{"compound": "Ge1 S1 Sb2 Te3", "system": "two-dimensional (2D) nanosheet, +1.6% uniaxial strain along a shortest lattice vector, other dimensions held", "method": "PBEsol", "mean distance to the nearest neighbour [Å]": 2.875, "height between the outermost atoms [Å]": 10.35, "shortest distance from Ge to its first shell of neighbours [Å]": 2.775, "longest distance from Ge to its first shell of neighbours [Å]": 2.790}
{"compound": "S3 Se1 Sn4 Te4", "space_group": "P3m1", "system": "+1.8% shear strain between [11-20] and [1-100]", "method": "PBE+D3(BJ)", "mean distance to the nearest neighbour [Å]": 2.761, "shortest distance from Te to its first shell of neighbours [Å]": 2.924, "longest distance from Te to its first shell of neighbours [Å]": 2.941}
{"compound": "Mo1 Se2 Te2 W1", "space_group": "P3m1", "system": "+6.75% shear strain between [11-20] and [0001]", "method": "PBE+D3(BJ)", "mean distance to the nearest neighbour [Å]": 2.593, "shortest distance from Se to its first shell of neighbours [Å]": 2.532, "longest distance from Se to its first shell of neighbours [Å]": 2.551}
{"compound": "AgCuTa2O6", "space_group": "R32", "system": "+1% uniaxial strain along [0001], other dimensions held", "method": "PBEsol", "mean distance to the nearest neighbour [Å]": 2.031, "shortest distance from Ag to its first shell of neighbours [Å]": 2.264, "longest distance from Ag to its first shell of neighbours [Å]": 2.264}
{"compound": "Pt2 S1 Se1 Te2", "space_group": "Pm", "system": "+2% biaxial strain in the (001) plane, other dimensions held", "method": "rev-vdW-DF2", "mean distance to the nearest neighbour [Å]": 2.581, "shortest distance from S to its first shell of neighbours [Å]": 2.488, "longest distance from S to its first shell of neighbours [Å]": 2.538}
{"compound": "C5 Si4 Sn1", "space_group": "R3m", "system": "+1% biaxial strain in the (0001) plane, other dimensions held", "method": "PBE", "mean distance to the nearest neighbour [Å]": 1.918, "shortest distance from Si to its first shell of neighbours [Å]": 1.857, "longest distance from Si to its first shell of neighbours [Å]": 1.963}
{"compound": "Re1 Ru9", "space_group": "P6̄m2", "system": "+1% biaxial strain in the (0001) plane, other dimensions held", "method": "LDA", "mean distance to the nearest neighbour [Å]": 2.623, "shortest distance from Re to its first shell of neighbours [Å]": 2.646, "longest distance from Re to its first shell of neighbours [Å]": 2.706}
{"compound": "N2 Sc1 Ta1", "space_group": "P6₃/mmc", "system": "+2.25% shear strain between [11-20] and [0001]", "method": "PBE", "mean distance to the nearest neighbour [Å]": 2.191, "shortest distance from Sc to its first shell of neighbours [Å]": 2.187, "longest distance from Sc to its first shell of neighbours [Å]": 2.233}
{"compound": "Ge2 La1 Ru2", "space_group": "I4/mmm", "system": "on the lattice of LaMn2Ge2", "method": "PBE", "mean distance to the nearest neighbour [Å]": 2.591, "mean distance from the Ru site to its 4 nearest neighbours [Å]": 2.438}
{"compound": "Y5Pt2Bi", "space_group": "I4/mcm", "system": "on the lattice of Y5Ni2Bi", "method": "PBEsol", "mean distance to the nearest neighbour [Å]": 2.940, "mean distance from the Pt site to its 9 nearest neighbours [Å]": 2.920}
{"compound": "Ga1 N1 O4", "space_group": "I4̄", "system": "on the lattice of AlNO4", "method": "PBEsol", "mean distance to the nearest neighbour [Å]": 1.459, "mean distance from the Ga site to its 4 nearest neighbours [Å]": 1.868}
{"compound": "B5 N1 P4", "space_group": "Cm", "system": "-3% uniaxial strain along [010], other dimensions held", "method": "PBEsol", "mean distance to the nearest neighbour [Å]": 1.792, "shortest distance from P to its first shell of neighbours [Å]": 1.887, "longest distance from P to its first shell of neighbours [Å]": 1.992}
{"compound": "TiRu", "space_group": "Pm-3m", "system": "on the lattice of HfRu", "method": "r2SCAN", "mean distance to the nearest neighbour [Å]": 2.793, "mean distance from the Ti site to its 8 nearest neighbours [Å]": 2.793}
{"compound": "CdZn5O6", "space_group": "P31m", "system": "on the lattice of MgZn5O6", "method": "PBE", "mean distance to the nearest neighbour [Å]": 1.979, "mean distance from the Cd site to its 4 nearest neighbours [Å]": 2.185}
{"compound": "WMoMnB2", "space_group": "Cmmm", "system": "-2.25% biaxial strain in the (001) plane, other dimensions held", "method": "PBEsol", "mean distance to the nearest neighbour [Å]": 2.092, "shortest distance from Mo to its first shell of neighbours [Å]": 2.274, "longest distance from Mo to its first shell of neighbours [Å]": 2.300}
{"compound": "Ga4 In1 N6 Sc1", "space_group": "Cm", "system": "on the lattice of InGa4AlN6", "method": "PBEsol", "mean distance to the nearest neighbour [Å]": 1.940, "mean distance from the Sc site to its 4 nearest neighbours [Å]": 2.038}